DFT results

| Crystal | Symmetry | System | Theory | Remark | Result | experiment |
|---|---|---|---|---|---|---|
| stishovite (silicon(IV) oxide) | P4₂/mnm | (110) slab, 5.9 Å film | non-SCC DFTB (tight binding) | - | surface formation energy 0.6 J/m^2 | SiO2 (amorphous): mean surface energy = 0.259 J/m² (296 K, surface in air, HF solution calorimetry) |
| AlScN₂ | P3m1 | Ca at the Sc position (Ca_Sc), 1 in 9 | GGA-PBE | doubtful | net spin magnetization integrated over the cell 0.998 μ_B | - |
| titanium(IV) oxide(B) | - | (100) slab, 5.9 Å film | SevenNet-0+D3(BJ) (machine-learned potential) | - | surface formation energy 0.7 J/m^2 | TiO2 (rutile, P42/mnm): mean surface energy = 2.2 J/m² (calorimetry) |
| Ti₂N₂ClBr | Pmm2 | - | PET-MAD-S 1.6+D3(BJ) (machine-learned potential) | - | formation energy from the elements -1.8 eV/atom | - |
| ZrCaSi₂(010) slab | Amm2 | 10.2 Å film | MACE-MPA-0 (machine-learned potential) | - | surface formation energy 1.4 J/m^2 | - |
| In₇AlO₁₂ | P1 | - | GGA-PBEsol | - | CBM effective mass 0.16 m0 | - |
| CdHfO₃ (cadmium hafnate) | R3c | In at the Hf position (In_Hf), 1 in 6 | GGA-PBEsol | - | lattice parameter along the a axis 5.529 Å; c 14.44 Å; avg. dopant–NN distance (6 neighbors) 2.164 Å; volume change per atom 1.032 % | - |
| MoW₄(010) slab | Fmmm | 8.9 Å film | SevenNet-l3i5 (machine-learned potential) | - | surface formation energy 3.1 J/m^2 | - |
| CuW(110) slab | P4/mmm | 7.5 Å film | GGA-PBE | - | workfunction 4.4 eV | - |
| WMoS2Te2 | Cm | sheet, 3 layers | PBE+D3(BJ) | - | cleavage energy 0.8 J/m^2 | - |
| Si₂GeN₄ | Fd3̄m | - | MS2 | doubtful: it includes the strain energy of another functional's geometry | energy relative to the composition-weighted average of Si₃N₄ and Ge₃N₄ in their Fd3̄m forms -42.22 meV per atom | - |
| rock-salt lead monotelluride | Fm3̄m | neutral Pb vacancy (V_Pb), 32-atom cell | GGA-PBEsol | doubtful: the moment doesn't fit the electron count, so bands are partly filled on this k-mesh | net spin magnetization integrated over the cell 0.963 μ_B; highest spin magnetic moment among all atomic sites 0.053 μ_B | - |
| AlGa₂InO₆ | Cm | - | GGA-PBEsol | - | calculated largest Eg near the Fermi energy 1.817 eV; calculated highest occupied to lowest unoccupied eigenvalue gap 1.817 eV | - |
| NbTa₂AsO₁₀ | Amm2 | - | GGA-PBE | - | formation energy from the elements -2.3 eV/atom | - |
| AlNiCuAg | F4̄3m | Pb at the Al position (Pb_Al), 1 in 8 | AM05 | - | mean density of states in a window of roughly ±0.4 eV centred on EF 0.420 states/eV per atom | - |
| AgCuBr₂(112̄0) slab | R3m | 4.1 Å film | GGA-PBEsol | - | mean distance to the closest neighbouring atom 2.396 Å; extent of the slab's atomic coordinates along the surface normal 2.689 Å; shortest nearest-neighbor distance 2.333 Å | - |
| La2FeAlO6 | R-3 | - | r²SCAN | not the ground state; doubtful: it includes the strain energy of another functional's geometry | formation energy from the elements -3.2 eV/atom | - |
| NbTa₂N₃ | Ima2 | - | LDA | - | mean density of states in a window of roughly ±0.4 eV centred on EF 0.115 states/eV per atom | - |
| Cu2InAlSe4 | I-4 | neutral Cu vacancy (site 2 of 2), 32-atom cell, from the pure elements | PBE+D3 | - | E_form 0.1 eV | - |
| HgLiP | R3m | under +3% of biaxial strain in the (111) plane | GGA-PBE | - | calculated highest occupied to lowest unoccupied eigenvalue gap 0.070 eV | - |
| Zn₄HgSe₃Te₂(112̄0) slab | R3m | 4.2 Å film | GGA-PBEsol | - | mean distance to the closest neighbouring atom 2.447 Å; extent of the slab's atomic coordinates along the surface normal 3.138 Å; shortest nearest-neighbor distance 2.363 Å | - |
| Ni₃Pd₃GeSi₂ | P3 | As at the Si position (As_Si) (next to 3 Ni and 6 Pd), 1 in 6 | AM05 | - | mean density of states in a window of roughly ±0.4 eV centred on EF 0.264 states/eV per atom | - |
| WGeSi | I4mm | - | GGA-PBE | - | elastic tensor component C33 414.3 GPa; elastic tensor component C44 163.6 GPa | - |
| LaKC₂O₆(010) slab | Cm | 5.2 Å film | GGA-PBEsol | - | calculated band gap 4.2 eV | - |
| Pt₂LaSi₂ | I4/mmm | neutral interstitial C (Cᵢ), 25-atom cell, from the pure elements | r²SCAN | doubtful: it includes the strain energy of another functional's geometry | E_form 0.3 eV | - |
| Mo₃S₄Se₂ | Cm | - | HSE06@PBE | - | calculated lowest direct bandgap 1.665 eV | - |
| zinc-blende cadmium(II) telluride | F4̄3m | - | MACE-MPA-0 (machine-learned potential) | - | maximum zone-centre vibrational frequency of the computational cell 128.1 1/cm | - |
| Ag₁₆Cd₂Na₉ | Cmmm | close pair | GGA-PBEsol | doubtful | defect pairing energy (negative when pairing is favourable) 0.042 eV | - |
| Ga₇AsSb₆ | R3m | Se at the Sb position (Se_Sb) (site 2 of 6), 16.7% Se | GGA-PBE | - | mean density of states in a window of roughly ±0.4 eV centred on EF 0.158 states/eV per atom | - |
| Hg₃SeTe₂(112̄0) slab | P3m1 | 4.5 Å film | GGA-PBE | doubtful: it includes the strain energy of another functional's geometry | surface formation energy 0.1 J/m^2 | - |
| AlIn₃N₂P₂ | Cmm2 | - | GGA-PBE | doubtful | mean density of states in a window of roughly ±0.4 eV centred on EF 0.075 states/eV per atom | - |
| NbMoN2 | P-6m2 | (11-20) surface, 7.3 Å film | GGA-PBE | doubtful: it includes the strain energy of another functional's geometry | surface formation energy 1.8 J/m^2 | - |